We ran r2SCAN on the (10-11) surface plane of Ca$_{2}$Ni$_{3}$CuSi$_{2}$ [#156] (outermost layer Si, subsurface Ni and, on the other side, outermost layer Ni, subsurface Cu) and found that its mean surface energy is 1.62 J/m² and its mean tensile surface stress averaged over directions is 0.9 N/m.
We ran HSE06 on the (100) surface plane of CoFeO(PO$_{4}$) [#62] (outermost layer O, subsurface Fe, from the bulk band edges) and found that its electron affinity is 5.59 eV.
We ran r2SCAN on P in dilute solid solution in BaNi$_{2}$Ge$_{2}$ [#62] (remark: it replaces Ge; with a chemical potential of -0.98 eV for the replaced atom) and found that its heat of solution from its element is -1.90 eV.
When the Mg$_\text{Sc}$ defect in ScGeSbO$_{6}$ [#102] is calculated with DD-RSH-CAM (remark: further charges may be stable), the transition level above valence band (0/-1) is 1.70 eV and the transition level below conduction band (0/-1) is 3.41 eV.